First-principles data

ordered Ga0.25Al0.75N [Pm], Pm atomic arrangement with 42% mixed pairs
functional: r2SCAN
energy relative to the Pm order with 38% unlike pairs: 0.146 meV/atom